Simulation summary

r²SCAN+rVV10 predicts that a free-standing (001) film of 6 cation layers cut from α-PbO2-type (Pbcn) GeO2 (indexed on a 4.3 × 5.3 × 4.8 Å cell, 2×1 cell, with 2 H2O taken up on each face per 46 Å² cell) (remark: not checked against measurements) has an interlayer relaxation between cation layers 1 and 2 relative to the bulk (numbered from the surface, averaged over both faces) of 0.2 %, an interlayer relaxation between cation layers 2 and 3 relative to the bulk (numbered from the surface, averaged over both faces) of 0.2 % and an interlayer relaxation between cation layers 3 and 4 relative to the bulk (numbered from the surface, averaged over both faces) of -0.1 %.

r²SCAN+rVV10 gives a free-standing (110) thin film of cubic zinc blende GaN (space group F-43m), 10 cation layers thick (indexed using lattice parameters 4.5, 4.5 and 4.5 Å, 2×2 simulation cell, 3 HF per 57 Å² added to each of the two surfaces) (remark: not checked against measurements) an interlayer relaxation between cation layers 1 and 2 relative to the bulk (numbered from the surface, averaged over both faces) of -3.5 %, an interlayer relaxation between cation layers 2 and 3 relative to the bulk (numbered from the surface, averaged over both faces) of 0.8 %, an interlayer relaxation between cation layers 3 and 4 relative to the bulk (numbered from the surface, averaged over both faces) of -0.5 %, an interlayer relaxation between cation layers 4 and 5 relative to the bulk (numbered from the surface, averaged over both faces) of 0.1 % and an interlayer relaxation between cation layers 5 and 6 relative to the bulk (numbered from the surface, averaged over both faces) of -0.2 %.

r²SCAN+rVV10 gives a free-standing (110) film of 12 cation layers cut from anatase (I41/amd) TiO2 (with 1 HF taken up on each face per 25 Å² cell) (remark: not checked against measurements) an interlayer relaxation between cation layers 1 and 2 relative to the bulk (numbered from the surface, averaged over both faces) of -10.9 %, an interlayer relaxation between cation layers 2 and 3 relative to the bulk (numbered from the surface, averaged over both faces) of 6.0 %, an interlayer relaxation between cation layers 3 and 4 relative to the bulk (numbered from the surface, averaged over both faces) of -4.3 %, an interlayer relaxation between cation layers 4 and 5 relative to the bulk (numbered from the surface, averaged over both faces) of 3.3 %, an interlayer relaxation between cation layers 5 and 6 relative to the bulk (numbered from the surface, averaged over both faces) of -2.9 % and an interlayer relaxation between cation layers 6 and 7 relative to the bulk (numbered from the surface, averaged over both faces) of 2.7 %.

r²SCAN+rVV10 gives a substrate-free Hf0.5Zr0.5O2 film with a thickness of 8 cation layers, cut parallel to the (011) plane of the polar Pca21 crystal (polar along c, Hf and Zr ordered in alternate layers, positive face with 4 adsorbed H2O minus 1 H⁺, negative face with 4 adsorbed H2O plus 1 H⁺, all per 37 Å²) (remark: not checked against measurements) a percentage change from bulk in the separation of cation layers 1 and 2 (labelled from the positively polarised face) of 0.7 %, a percentage change from bulk in the separation of cation layers 2 and 3 (labelled from the positively polarised face) of -1.3 %, a percentage change from bulk in the separation of cation layers 3 and 4 (labelled from the positively polarised face) of 0.0 %, a percentage change from bulk in the separation of cation layers 4 and 5 (labelled from the positively polarised face) of -0.3 %, a percentage change from bulk in the separation of cation layers 5 and 6 (labelled from the positively polarised face) of -0.2 % and a percentage change from bulk in the separation of cation layers 6 and 7 (labelled from the positively polarised face) of 0.9 %.

r²SCAN+rVV10 gives free-standing Al2O3(010) (θ parent phase, C2/m, thickness of 9 cation layers) (indices defined for lattice constants 11.8, 2.9, 5.6 Å, nothing adsorbed) (remark: this method missed its lab check) an interlayer relaxation between cation layers 1 and 2 relative to the bulk (numbered from the surface, averaged over both faces) of 13.9 %, an interlayer relaxation between cation layers 2 and 3 relative to the bulk (numbered from the surface, averaged over both faces) of -3.3 %, an interlayer relaxation between cation layers 3 and 4 relative to the bulk (numbered from the surface, averaged over both faces) of 1.6 % and an interlayer relaxation between cation layers 4 and 5 relative to the bulk (numbered from the surface, averaged over both faces) of -0.4 %.

r²SCAN+rVV10 gives a free-standing (0001) film of 4 cation layers cut from hexagonal (P-3m1) La2O3 (indexed on a 3.9 × 3.9 × 6.1 Å cell, 2×2 cell, with 3 HF taken up on each face per 53 Å² cell) (remark: not checked against measurements; the film left that phase as it relaxed, and what it became depends on the search; the phase may yet survive in DFT) an interlayer relaxation between cation layers 1 and 2 relative to the bulk (numbered from the surface, averaged over both faces) of 11.3 % and an interlayer relaxation between cation layers 2 and 3 relative to the bulk (numbered from the surface, averaged over both faces) of 1.9 %.